Simulation summary

formula	symmetry	method	volume [Å³ per atom]
La3Ti2N3O4	No. 71	RPBE	13.9